compound, symmetry, case, experiment, theory, result
Ni₂B, I4/mcm, -, -, "r²SCAN, harmonic", "minimum optical phonon frequency at q = 0 (r2SCAN, imaginary given as negative) 159 cm⁻¹; r2SCAN maximum zone-center phonon frequency without the nonanalytic correction 498 cm⁻¹; r2SCAN frequency of the softest cell-doubling mode (imaginary shown as negative) 123 cm⁻¹; r2SCAN most negative phonon frequency (0 if no imaginary modes) 0 cm⁻¹; max. phonon freq. (r2SCAN) 568 cm⁻¹; average phonon frequency (r2SCAN) 306 cm⁻¹"
Nd₂GeO₅, P2₁/c, -, Nd2GeO5 (phase not stated): density 6.55 g/cm³, r2SCAN, density ρ 6.31 g/cm3
Zn₂Cu₃S₅, R3m, (112̄0) slab, -, r2SCAN, specific surface energy 0.56 J/m²
BiMnO(PO4), P-1, -, -, r²SCAN+U, shear modulus 33.3 GPa; tensile modulus 85.9 GPa